DFT results

Task: estimate the PBEsol ΔSCF on r²SCAN+rVV10 geometries result for an S atom (bonded to 2 Si of the surface) of adsorbed atomic S on (111) face of silicon whose topmost atoms each carry a single hydrogen atom (coverage 0.87 per nm²) (remark: not checked against measurements; at best metastable, as a reacted form is lower; a bond of the surface opens).
Answer: S 2p3/2 binding energy shift relative to S bonded to 2 H in gas-phase H2S -3.86 eV

Q: What does PBEsol ΔSCF on r²SCAN+rVV10 geometries give for an S atom (bonded to O and Hf of the surface) of adsorbed atomic S on HfO2(-111) (monoclinic, hydroxylated, 2.3 terminal OH nm⁻² + 2.3 bridging OH nm⁻²) (coverage 0.76 per nm²) (remark: not checked against measurements; a bond of the surface opens)?
A: The S 2p3/2 binding energy shift relative to S bonded to 2 H in gas-phase H2S is -2.64 eV.

Task: estimate the PBEsol ΔSCF on r²SCAN+rVV10 geometries result for an S atom (bonded to H and C, and to Zn of the surface; donating an H bond to O) of intact adsorbed EtSH on (0001) face of wurtzite-structure ZnO after hydroxylation, carrying 5.6 OH bridges per nm² (coverage 0.92 per nm²) (remark: not checked against measurements; the slab has an unscreened polarization field; at best metastable, as a reacted form is lower; a bond of the surface opens).
Answer: S 2p3/2 core-electron binding energy shift (ΔCEBE) relative to S bonded to H and C in the free ethanethiol molecule -1.94 eV